Simulation summary

formula  system  functional  remark  segregation energy from a substitutional site in bulk Cu (negative if bound) (most stable site) [eV]
Ti segregated at the Σ5 (310)[001] symmetric tilt grain boundary in fcc Cu  one solute per 0.81 nm² of boundary area  RPBE  the same calculation in r2SCAN missed its lab check  -0.65